{"formula": "C6H10Cl4N4Sn", "sg": "P-1", "case": "pressure: 1.5 GPa", "xc": "HSE06+D3", "calculated smallest valence-to-conduction band gap at the same k-point [eV]": 2.430}
{"formula": "Ag2SiSeTe2", "sg": "Cmc21", "case": "under biaxial strain of -0.8% in the (100) plane", "xc": "optB88-vdW", "calculated smallest valence-to-conduction band gap at the same k-point [eV]": 0.692}
{"formula": "RbAlSbH", "sg": "P63mc", "xc": "HSEsol", "calculated smallest valence-to-conduction band gap at the same k-point [eV]": 2.508, "directional harmonic mean hole mass ⟨1/mh*⟩⁻¹ [m_0]": 0.274}
{"formula": "SnBiTe3", "sg": "R-3", "xc": "mTASK", "calculated smallest valence-to-conduction band gap at the same k-point [eV]": 0.637}
{"formula": "AlB3As4", "sg": "R3m", "case": "uniaxial [1-100] strain of +2%", "xc": "HSE12", "calculated smallest valence-to-conduction band gap at the same k-point [eV]": 1.737}
{"formula": "vacancy-ordered double perovskite rubidium chloroplatinate", "sg": "Fm-3m", "case": "(001) biaxial strain, ε∥ = +1%, ε⊥ = 0", "xc": "DD-RSH-CAM", "calculated smallest valence-to-conduction band gap at the same k-point [eV]": 5.030}
{"formula": "CaNaAuGeS4", "sg": "C2", "case": "under biaxial strain of -1.5% in the (010) plane", "xc": "sX-LDA", "calculated smallest valence-to-conduction band gap at the same k-point [eV]": 2.468}
{"formula": "Pb2ZnS2Se", "sg": "Cmc21", "xc": "evGW0@PBEsol", "calculated smallest valence-to-conduction band gap at the same k-point [eV]": 2.067}